First-principles data

WC predicts that Hf4Ru (space group P-1) has a density of states within about 0.4 eV of the Fermi level of 1.027 states/eV per atom.

r²SCAN+rVV10 predicts that Ti5Ni3 (space group P4/mmm, #123) has a density of states within about 0.4 eV of the Fermi level of 0.982 states/eV per atom.

HSE06+D3(BJ) predicts that a P substitutional on S (site 3 of 3) in Ti2Pt2S3Se5 (space group Pm, #6) (1/6 substitution) has a density of states within about 0.4 eV of the Fermi level of 0.177 states/eV per atom.

PBEsol predicts that RhCoP (space group P4/nmm, #129) has a density of states within about 0.4 eV of the Fermi level of 0.841 states/eV per atom.